Calculated properties

A Na_i-Au_Si pair in Si (silicon) (charge +1, spin 1/2, about Cs symmetry, nucleus: Au with 4 Si at 2.42 to 2.49 Å and 1 Na at 2.68 Å, part of the defect, 2.42 Å from the atom with the most spin) was studied in DD-PBE0 on HSE06 geometries (remark: transition-metal guests' couplings missed their lab check; the ground state is unsure), where its isotropic ¹⁹⁷Au hyperfine coupling a equals -25.5 MHz and its axial ¹⁹⁷Au hyperfine coupling b (A∥ = a + 2b) equals 15.8 MHz.